4H-SiC, vacancy–Cl complex (VC–ClC), 4H polytype, charge +2, spin 1/2, on the quasi-cubic site of C and the quasi-cubic site of C, about C1 symmetry, nucleus: Cl with 3 Si at 2.23 to 2.29 Å, part of the defect, 3.59 Å from the atom with the most spin | PBEsol on HSE06 geometries | ³⁵Cl NQCC: 21.0 MHz | local spin population from Voronoi analysis: 0.000 electrons
gaseous IrH(CH3O)Cp(CO) | ωB97X-D3(BJ) | electric dipole moment: 3.76 D
gaseous AuCl(CNMe)⁻, doublet, anion of: chloro(methyl isocyanide)gold | ωB97X-D3(BJ) | Hirshfeld charge on Au: 0.03 e | Hirshfeld charge on Cl: -0.53 e | Hirshfeld charge on the methyl isocyanide ligand: -0.51 e | Hirshfeld spin density on Au: 0.16 | Hirshfeld spin density on Cl: 0.03 | Hirshfeld spin population on the methyl isocyanide ligand: 0.81
W in place of one Cu atom 1.2 Å below the Cu(110) surface | r2SCAN+rVV10 on rescaled rev-vdW-DF2 geometries (remark: the same calculation in rev-vdW-DF2 missed its lab check on pure metals) | E_sub (W replacing Cu, solid W and Cu as references): 2.26 eV | ΔE_seg (this site minus the equivalent site at 3.7 Å depth): 0.00 eV